First-principles data

## PbH4O2Br2 (C2/m)
MACE-MPA-0 (machine-learned potential) results
remark: doubtful: it relaxed to a cell whose proportions differ from the given one's by over 8%
isotropic shear modulus μ (Hill approximation): 3.61 GPa
VRH Young's modulus: 9.79 GPa
isotropic Poisson ratio (VRH): 0.356
polycrystalline longitudinal sound velocity: 2.112 km/s
aggregate shear-wave velocity V$_S$: 0.998 km/s
Debye temperature (elastic): 122.2 K

## Hf$_2$AgCu$_3$S$_4$Se$_2$ (#1)
PET-OMat-S (machine-learned potential) results
isotropic shear modulus μ (Hill approximation): 14.58 GPa
VRH Young's modulus: 40.45 GPa
isotropic Poisson ratio (VRH): 0.387
polycrystalline longitudinal sound velocity: 3.666 km/s
aggregate shear-wave velocity V$_S$: 1.572 km/s
Debye temperature (elastic): 188.5 K

## Bi$_2$Sn$_2$Ca (#166)
PET-OMAD-S (machine-learned potential) results
isotropic shear modulus μ (Hill approximation): 19.83 GPa
VRH Young's modulus: 50.54 GPa
elastic stiffness coefficient c$_{11}$: 71.26 GPa
elastic stiffness coefficient c$_{12}$: 25.46 GPa
elastic stiffness coefficient c$_{13}$: 27.61 GPa
elastic stiffness coefficient c$_{33}$: 42.20 GPa

## Cu$_2$AgCo$_2$ (#166)
EAM (force field) results
isotropic shear modulus μ (Hill approximation): 40.43 GPa
VRH Young's modulus: 110.5 GPa
elastic stiffness coefficient c$_{11}$: 202.0 GPa
elastic stiffness coefficient c$_{12}$: 106.1 GPa
elastic stiffness coefficient c$_{13}$: 95.87 GPa
elastic stiffness coefficient c$_{33}$: 241.8 GPa